Calculated properties

| Compound | System | Functional | Remark | Result |
|---|---|---|---|---|
| amorphous ZrO2/amorphous Al2O3 heterostructure | model's 41 O atoms bonded to three Zr in the amorphous ZrO2 in a stack | PBEsol on HSE06 geometries | atoms' shifts narrowly missed their lab check; one small model of the interface | mean initial-state O 1s core-level shift (CLS), referenced to the average BE inside the a-ZrO2 -0.04 eV; minimum initial-state O 1s core-level shift relative to the mean line inside the amorphous ZrO2 -0.39 eV; highest initial-state O 1s CLS from the average line in the interior of the amorphous ZrO2 0.43 eV |
| the gas-phase dissociative ionization e⁻ + MoO2Et → Mo(O)Et + O⁺ + 2 e⁻ | - | ωB97M-V//ωB97X-D3(BJ) | not checked against measurements | 0 K thermochemical threshold energy 20.43 eV |
| reactant complex of the gas-phase reaction Mo(MeCp)(CO)2(NO) + Si(OH)4 → Mo(OSi(OH)3)(CO)2(NO) + MeCpH | singlet; second reactant: a molecular model of a silanol, in a model with no Si-H; surface modeled: silica; MeCpH: 1-methylcyclopentadiene | PBE0-D3(BJ)//ωB97X-D3(BJ) | not checked against measurements | enthalpy relative to the separated reactants at 298 K -28.5 kJ mol⁻¹ |
| (3-aminopropyl)triethoxysilane adsorbed on TiN(111), with a full layer of O in the places of the next N | coverage 0.68 × 10¹⁴ cm⁻², molecular state | rev-vdW-DF2 | not checked against measurements; an idealized termination; a bond of the surface opens | ΔE_ads (negative means binding) -1.73 eV |